Within SCAN, Ni7GaAs2 (I4/mmm) is found to have a D(E) averaged from about 0.2 eV below to about 0.2 eV above E<sub>F</sub> of 0.409 states/eV per atom.
Within MVS, NiCuLuBaO<sub>5</sub> (P4mm) is found to have a D(E) averaged from about 0.2 eV below to about 0.2 eV above E<sub>F</sub> of 0.409 states/eV per atom.